Simulation summary

Ba4PbSeI2 [P2/m], Cl substituting for I (site 1 of 2), 1 in 8 by GGA-PBEsol => energy of substitution -0.40 eV
Sn3Ru4Sc [No. 139] by r²SCAN => N(E) within ~0.2 eV of E_F 0.184 states/eV per atom
V2Hf2C3N [No. 47] by rev-vdW-DF2 => N(E) within ~0.4 eV of E_F 0.538 states/eV per atom
Ta2Se, neutral Ta monovacancy (VTa) (13-fold site) in a sheet, calculated in a cell of 54 atoms by mBEEF => N(E) within ~0.4 eV of E_F 0.516 states/eV per atom
CaV2Ga4 [I4/mmm], (101) surface, 8.1 Å film by r2SCAN+SOC => N(E) within ~0.2 eV of E_F 0.579 states/eV per atom
ordered Mg0.25Cd0.25Hg0.25Zn0.25S [No. 82] by WC => m_e* 0.15 mₑ
Cu2Ba3Si4 [No. 12], neutral Si monovacancy (VSi) (next to 2 Cu and 1 Si), calculated in a cell of 27 atoms by GGA-PBEsol => N(E) within ~0.4 eV of E_F 0.575 states/eV per atom
(1 0 0) In2Ag8Mg surface [No. 12], 7.2 Å thin film by GGA-PBEsol => specific surface energy 0.96 J/m2
TaYGe [No. 129] by DFT-LDA => N(E) within ~0.2 eV of E_F 1.005 states/eV per atom
(1 0 0) Ir3VTi4 surface [No. 139], 6.5 Å thin film by GGA-PBEsol => magnetic moment per atom 0.23 μB/atom
(0 0 1) Sc2SiSe surface [No. 63], 3.7 Å thin film by PET-OMAD-S (machine-learned potential) => specific surface energy 1.27 J/m2
MgCd3Se3Te [P3m1], (11-20) surface, 10.9 Å film by HISS => EA 3.77 eV
RbSb [P212121], Bi substituting for Sb (7-fold site), 1 in 16 by SCAN0 => calculated max. energy gap near E_F 1.891 eV, calculated E_LUMO − E_HOMO 1.891 eV; vs measured: undoped RbSb (P212121): band gap = 0.88 eV
HgLiCsSe2 [No. 12] by r2SCAN+D3(BJ)-ATM => calculated max. energy gap near E_F 2.436 eV, calculated E_LUMO − E_HOMO 2.436 eV
NbAgCs2Se4 [No. 70], Ti incorporated on the Nb sublattice (TiNb), substitution level 1/4 by DFT-LDA => maximum local spin moment 0.144 μ_B
CuPd3Y4 [No. 25], neutral Y monovacancy (VY) (next to 1 Cu and 6 Pd), calculated in a cell of 32 atoms by r2SCAN+D3(BJ) => N(E) within ~0.4 eV of E_F 0.646 states/eV per atom